Simulation summary

* amorphous oxide with a metal composition of In:Ga:Zn = 2:1:3, Zn atom (bonded to 4 O; 3.45 Å from the defect) at an O vacancy holding one H (charge -1; as H on metal; the missing O was bonded to 3 In; nearest metals In at 2.1 Å, In at 2.6 Å, In at 2.6 Å, Ga at 2.6 Å and Ga at 3.1 Å): HSE06 on r²SCAN geometries (remark: such values missed their lab check; a learned potential made the glass; the structure isn't a minimum in HSE06; it may ionize in a larger cell; metals trap two of the electrons, and in HSE06 such forms are almost never as stable as charge +1) zinc-67 quadrupolar coupling C_Q 25.5 MHz
* amorphous oxide with a metal composition of In:Ga:Zn = 5:1:6, Zn atom (bonded to 5 O; to 6 O without the defect; 2.72 Å from the defect) at an O vacancy (charge 0; the missing O was bonded to 2 In and 2 Zn; nearest metals In at 1.6 Å, In at 1.9 Å, Zn at 2.3 Å, Zn at 2.7 Å and Zn at 2.9 Å): DFT-r2SCAN (remark: such values missed their lab check; a learned potential made the glass) zinc-67 quadrupolar coupling C_Q -21.6 MHz, asymmetry η$_Q$ of the quadrupole coupling tensor 0.86
* a-In-Zn-O (cation ratio In:Zn = 1:5), Zn atom (bonded to 4 O; 2.99 Å from the defect) at interstitial H (charge -1; as a hydroxyl; nearest metals Zn at 2.4 Å, Zn at 2.5 Å, Zn at 2.7 Å, Zn at 2.8 Å and Zn at 2.8 Å): HSE06 on r²SCAN geometries (remark: such values missed their lab check; a learned potential made the glass; it may ionize in a larger cell; metals trap two of the electrons, and in HSE06 such forms are almost never as stable as charge +1; the sign means little, as η is near 1) zinc-67 quadrupolar coupling C_Q 16.8 MHz
* amorphous Ga-Zn oxide (Ga:Zn = 1:5), Zn atom (bonded to 4 O; 3.39 Å from the defect) at an O vacancy (charge 0; the missing O was bonded to 1 Ga and 3 Zn; nearest metals Ga at 1.4 Å, Zn at 1.7 Å, Zn at 2.0 Å, Zn at 2.3 Å and Zn at 3.4 Å): HSE06 on r²SCAN geometries (remark: such values missed their lab check; a learned potential made the glass) zinc-67 quadrupolar coupling C_Q -11.3 MHz
* amorphous Ga-Zn oxide (Ga:Zn = 1:2), Zn atom (bonded to 4 O; 3.21 Å from the defect) at an O vacancy holding one H (charge -1; as H on metal; the missing O was bonded to 1 Ga and 2 Zn; nearest metals Zn at 1.4 Å, Ga at 1.6 Å, Zn at 2.3 Å, Zn at 3.2 Å and Zn at 3.3 Å): DFT-r2SCAN (remark: such values missed their lab check; a learned potential made the glass; metals trap two of the electrons, and in HSE06 such forms are almost never as stable as charge +1) zinc-67 quadrupolar coupling C_Q 18.9 MHz, asymmetry η$_Q$ of the quadrupole coupling tensor 0.86
* a-In-Zn-O (cation ratio In:Zn = 1:3), Zn atom (bonded to 4 O at 1.93 to 2.07 Å), defect-free, quenched sample 5: LAK on r²SCAN geometries (remark: such values missed their lab check; a learned potential made the glass) zinc-67 quadrupolar coupling C_Q 21.4 MHz
* amorphous Ga-Zn oxide (Ga:Zn = 1:1), Zn atom (bonded to 4 O and 1 H; to 4 O without the defect; 1.77 Å from the defect) at an O vacancy with one H 2.5 Å away (charge -1; as H on metal; the missing O was bonded to 1 Ga and 2 Zn; the metals nearest to the vacant site are Ga at 1.6 Å, Zn at 1.7 Å, Zn at 2.2 Å, Ga at 2.9 Å and Ga at 3.3 Å): DFT-r2SCAN (remark: such values missed their lab check; a learned potential made the glass; metals trap two of the electrons) zinc-67 quadrupolar coupling C_Q 7.2 MHz, asymmetry η$_Q$ of the quadrupole coupling tensor 0.89
* a-In-Zn-O (cation ratio In:Zn = 2:1), Zn atom (bonded to 4 O; 3.58 Å from the defect) at an O vacancy with one H 2.5 Å away (charge -1; as H on metal; the missing O was bonded to 4 In; the metals nearest to the vacant site are In at 1.6 Å, In at 1.9 Å, In at 2.4 Å, In at 2.6 Å and Zn at 3.6 Å): DFT-r2SCAN (remark: such values missed their lab check; a learned potential made the glass; it may ionize in a larger cell; metals trap two of the electrons, and in HSE06 such forms are almost never as stable as charge +1) zinc-67 quadrupolar coupling C_Q 10.3 MHz, asymmetry η$_Q$ of the quadrupole coupling tensor 0.63
* amorphous oxide with a metal composition of In:Ga:Zn = 1:3:2, Zn atom (bonded to 4 O; 3.37 Å from the defect) at an O vacancy holding one H (charge +1; as H on metal; the missing O was bonded to 2 Ga and 2 Zn; nearest metals Zn at 1.7 Å, Ga at 1.9 Å, Ga at 2.3 Å, Zn at 2.4 Å and Ga at 3.4 Å): DFT-r2SCAN (remark: such values missed their lab check; a learned potential made the glass; the sign means little, as η is near 1) zinc-67 quadrupolar coupling C_Q 25.0 MHz, asymmetry η$_Q$ of the quadrupole coupling tensor 0.98
* a-In-Zn-O (cation ratio In:Zn = 1:2), Zn atom (bonded to 4 O at 1.92 to 2.04 Å) (the lower in coupling of 2 such), defect-free, quenched sample 7: r²SCAN with semicore states (remark: such values missed their lab check; a learned potential made the glass) zinc-67 quadrupolar coupling C_Q 10.3 MHz
* amorphous oxide with a metal composition of In:Ga:Zn = 3:1:1, Zn atom (bonded to 3 O and 1 H; to 4 O without the defect; 1.69 Å from the defect) at an O vacancy with one H 2.2 Å away (charge -1; as H on metal; the missing O was bonded to 2 In and 1 Zn; the metals nearest to the vacant site are In at 1.6 Å, Zn at 1.7 Å, In at 2.4 Å, Ga at 3.3 Å and In at 3.5 Å): HSE06 on r²SCAN geometries (remark: such values missed their lab check; a learned potential made the glass; it may ionize in a larger cell; metals trap two of the electrons, and in HSE06 such forms are almost never as stable as charge +1; the sign means little, as η is near 1) zinc-67 quadrupolar coupling C_Q -9.6 MHz
* amorphous oxide with a metal composition of In:Ga:Zn = 1:3:6, Zn atom (bonded to 4 O at 1.90 to 2.02 Å), defect-free, quenched sample 7: r²SCAN with semicore states (remark: such values missed their lab check; a learned potential made the glass) zinc-67 quadrupolar coupling C_Q -15.4 MHz